Simulation summary

Hg4P2Se3 (P2221) by r2SCAN → total magnetic moment per atom 0.00 μB/atom
Li2LuSiN3 (C2/m) by r2SCAN → ε∞ (r2SCAN) 4.92
K4Sn2GeSi (I-4) by r2SCAN → E_form -0.29 eV/atom
NbGaGe (Fdd2), (110) slab by r2SCAN → surface energy σ 1.66 J/m²
ScTaC2 (Fd-3m) by r2SCAN → shear modulus 188 GPa, Young's modulus of elasticity 450 GPa
ThZr5GeN2Te (Pmmn) by r2SCAN → crystallographic density Dx 8.04 g/cm^3, cohesive energy per atom 6.16 eV/atom, DOS(EF) 0.376 per eV per atom
TaAu2 (Cmcm), (010) surface by r2SCAN → surface energy σ 1.36 J/m²
Al3BC (P63/mmc) by r2SCAN → shear modulus 94 GPa, Young's modulus of elasticity 231 GPa
TaWCoTl (I4/mmm) by r2SCAN → E_form 0.05 eV/atom
RbBa4TaNb12O22 (I4mm) by r2SCAN → total magnetic moment per atom 0.00 μB/atom
KHfTa2N4 (P-3m1), (0001) slab by PBEsol → work function φ 2.18 eV
Ca3Al7Si5 (P31m) by r2SCAN → shear modulus 33 GPa, Young's modulus of elasticity 84 GPa
Sc6Nb3C8 (P-31m) by r2SCAN → shear modulus 136 GPa, Young's modulus of elasticity 327 GPa
ZnTi(BO3)2 (R-3) by HSE06 → calculated energy gap 4.44 eV
Ba35GdGe15AsO4 (Pm) by r2SCAN → E_form -0.94 eV/atom
W3Mo3Re2Si16 (Pmmm) by r2SCAN → total magnetic moment per atom 0.00 μB/atom